- Al6AuPd5 (P2/m): PBEsol Debye temperature (elastic) 343.3 K
- Ag6Au7 (R-3m), (10-11) facet, slab thickness = 4.6 Å: EAM (force field) surface energy σ 0.9 J/m2
- Zn3Ni6V2Ta (Cmmm): PBEsol near-Fermi-level density of states (DOS, window half-width ≈ 0.4 eV) 0.649 states/eV per atom, isotropic shear modulus μ (Hill approximation) 87.23 GPa, E_Hill 227.9 GPa, frequency of the highest optical mode at Γ in the computed cell 288.7 cm⁻¹, mixing enthalpy with respect to P4/mmm VNi2Zn and P4/mmm TaNi2Zn -7.688 meV per atom, Poisson's ratio (Hill) 0.306
- BeAs2 (P21/c), (100) facet, slab thickness = 8.4 Å: HSE06 surface energy σ 0.6 J/m2
- BaSr2Mg (C2/m), neutral Sr-on-Ba antisite, 32-atom cell, from the pure elements: PET-OMat-S (machine-learned potential) formation enthalpy 0.0 eV
- Ga6ZnMg (P4/mmm), silicon-for-gallium substitution (Si_Ga) (next to 8 Ga, 2 Mg and 2 Zn), substituted fraction x = 1/24: PET-OMAD-S (machine-learned potential) substitution energy 0.5 eV
- GaCoFeRu (F-43m), zinc-for-cobalt substitution (Zn_Co), 25% Zn doping: rSCAN near-Fermi-level density of states (DOS, window half-width ≈ 0.4 eV) 0.365 states/eV per atom, spin polarization P close to the Fermi level 1.28 %, total magnetization of the cell 17.73 μB, largest single-site spin moment (m_max) 3.032 μB
- MoCrY2CSi2 (Cm), tungsten-for-chromium substitution (W_Cr), substituted fraction x = 1/4: vdW-DF-cx near-Fermi-level density of states (DOS, window half-width ≈ 0.4 eV) 0.401 states/eV per atom
- Cu3YSr2O6, film with its surfaces parallel to the (101) planes, ~11 Å thick, indexed on the ordered crystal's axes, outermost Cu replaced by Au: r²SCAN magnetization M 0.1 μ_B/atom
- Au3BaSi (I4mm): PET-OMat-S (machine-learned potential) (remark: without LO-TO splitting) ω_max(Γ) 280 cm⁻¹
- Zr3HfS8 (P2/m), free-standing 2D crystal, 1 monolayer: HSE06+D3(BJ) calculated energy gap 2.0 eV
- wolframite-type WNiO4, aluminum-for-nickel substitution (Al_Ni), substituted fraction x = 1/4: AM05 (remark: not the ground state; doubtful: it includes the strain energy of another functional's geometry) substitution energy -5.2 eV
- Sn7Ge4Si (P3m1), neutral interstitial germanium (Ge_i), 36-atom host supercell, chemical potentials taken from the elemental phases: r2SCAN+SOC (remark: doubtful: it includes the strain energy of another functional's geometry) formation enthalpy 2.7 eV
- cation-ordered rock-salt NbLi3O4, zinc-for-lithium substitution (Zn_Li), substituted fraction x = 1/12: r2SCAN+D3(BJ) total magnetization of the cell 1 μB, largest single-site spin moment (m_max) 0.326 μB
- K5H3F2 (C2/m): vdW-DF2 calculated minimum direct band gap 4.104 eV
- In3P2As (P-4m2), tin-for-indium substitution (Sn_In) (site 2 of 3), substituted fraction x = 1/24: r2SCAN+rVV10 substitution energy 1.3 eV